Simulation summary

GaAlP2 [R3m], strained +2.4% in shear between [0001] and [1-100]; GFN1-xTB (tight binding); energy relative to the unstrained cell 1.245 meV/atom; shear stress 0.717 GPa
Hf2ZrTiO8 [C222]; PBEsol; volume 13.2 Å³ per atom